formula & symmetry & method & result \\
\hline
TlCuZrS3 & Cmcm, orthorhombic & HSE06 hybrid DFT & theoretical least direct gap 1.57 eV; theoretical band gap with spin-orbit coupling 1.54 eV; theoretical least direct gap with spin-orbit coupling 1.56 eV \\
C5H4ClNO2 & P2_1/c, monoclinic & r²SCAN+rVV10 & theoretical least direct gap 2.96 eV \\
SrTcN3 & C2/c, monoclinic & HSE06 hybrid DFT & theoretical least direct gap 2.61 eV; theoretical band gap with spin-orbit coupling 2.57 eV \\
InOsO4 & P2_1/c, monoclinic & HSE06 hybrid DFT & theoretical least direct gap 1.73 eV \\
NaAgC2 & P4/mmm, tetragonal & HSE06 hybrid DFT & theoretical least direct gap 2.69 eV; theoretical band gap with spin-orbit coupling 1.91 eV \\
Cs2NaCuF6 & Fm-3m, cubic & r2SCAN meta-GGA & theoretical least direct gap 2.14 eV \\
Rb2RhSe2 & Immm, orthorhombic & r²SCAN+rVV10 & theoretical least direct gap 0.35 eV \\
Au2Se3 & C2/c, monoclinic & HSE06 hybrid DFT & theoretical least direct gap 0.61 eV; theoretical band gap with spin-orbit coupling 0.49 eV; theoretical least direct gap with spin-orbit coupling 0.63 eV \\
Ba2CdGe2O7 & P-42_1m, tetragonal & HSE06 hybrid DFT & theoretical least direct gap 4.76 eV; theoretical band gap with spin-orbit coupling 4.61 eV \\
TlCuPS3 & P21/c & HSE06 hybrid DFT & theoretical least direct gap 3.09 eV; theoretical band gap with spin-orbit coupling 2.71 eV; theoretical least direct gap with spin-orbit coupling 2.77 eV \\
PuMgSbI & R-3m, rhombohedral & HSE06 hybrid DFT & theoretical least direct gap 0.56 eV \\
ScSeI & Pmmn & HSE06 hybrid DFT & theoretical least direct gap 2.34 eV; theoretical band gap with spin-orbit coupling 2.06 eV; theoretical least direct gap with spin-orbit coupling 2.13 eV \\